DFT results

diffusion of the substitutional Mg–V_Al complex along the [1-10]-axis Σ3 (112) symmetric tilt grain boundary of IrAl (CsCl type) by DFT-r2SCAN (remark: not checked against measurements) → ΔE_seg (reference: same defect in bulk IrAl, negative = segregation favored) 0.32 eV